r²SCAN gives Fe_Ga^{0} in trigonal Fe6Ga2B [P31m] (27-atom supercell) an average DOS within approximately ±0.4 eV of the Fermi level of 0.496 states/eV per atom, a spin polarization near the Fermi level of -48.86 %, a cell spin magnetic moment of 48.31 μ_B and a maximum spin magnetic moment on a single atom of 2.998 μ_B.
r2SCAN+rVV10 predicts that the (11-20) surface of trigonal SrPtPdO6 [P312] (d_slab = 7.8 Å) has a calculated Eg of 0.00 eV.
PET-OMat-S (machine-learned potential) predicts that tetragonal LaY4Au5 [P4/mmm] (remark: without LO-TO splitting) has an ω_max(Γ) of 158 cm^-1.
optB88-vdW gives a neutral Au vacancy in MgAu2O4 [C2/c] (28-atom cell, from the pure elements) (remark: doubtful: it includes the strain energy of another functional's geometry) a formation energy E_f of 3.31 eV.
vdW-DF-C09 gives the (100) surface of orthorhombic Sn3O4 [Pbam] (d_slab = 18.2 Å) a calculated Eg of 0.96 eV. In the lab, bulk Sn3O4 (phase not stated) shows a band gap of 2.9 eV (approximate value).
PBEsol gives rhombohedral NaLiTiTeO6 [R3] an alloy formation enthalpy from the R3 parent compounds Na2TiTeO6 and Li2TiTeO6 of 4.972 meV per atom.
HSE06 gives Zn substituting for Pd in SrPdAg4 [P-6m2] (1 in 6) (remark: doubtful) an average DOS within approximately ±0.4 eV of the Fermi level of 0.302 states/eV per atom.
r²SCAN gives H_O (site 3 of 9) in triclinic Cu3Mo2O9 [P-1] (on 1 of 18 sublattice sites) an a-axis length of 7.043 Å, a unit-cell parameter b of 7.844 Å, a lattice constant c of 7.945 Å, an average distance from the dopant site to its 2 nearest neighbors of 1.722 Å and a ΔV/V (per-atom volumes) of -2.666 %.
rev-vdW-DF2 predicts that the (010) surface of AgCuO2 [P21/c] (8.2 Å film) has a vacuum work function of 5.93 eV.
HSE06 gives Au_Cu in cubic LaYCu2 [Fm-3m] (on 1 of 16 sublattice sites) an average DOS within approximately ±0.4 eV of the Fermi level of 0.643 states/eV per atom.
rMS-RPBEl gives Se_P (site 5 of 5) in trigonal Al6P5Sb [P3m1] (on 1 of 15 sublattice sites) a substitutional energy of 0.91 eV.
SevenNet-0 (machine-learned potential) gives F_i^{0} in trigonal Sn2GeS2Se4 [P3m1] (36-atom host supercell, chemical potentials taken from the elemental phases) (remark: doubtful: it includes the strain energy of another functional's geometry) a formation energy E_f of -1.71 eV.